Formula	Space group	System	Theory	Grain-interior phonon thermal conductivity parallel to a at 100 nm grain size [W/mK]	Intragranular κ_lat along the b axis (grain size 100 nm) [W/mK]	c-axis lattice thermal conductivity of a single 100 nm grain [W/mK]
trigonal Cr1 In1 O6 Te1	P-31c	at 300 kelvin	r2SCAN+U	9.3	9.3	8.1
monoclinic Bi1 Ca2 In1 O6	P2_1/c	at 300 kelvin	r²SCAN	2.0	2.1	2.2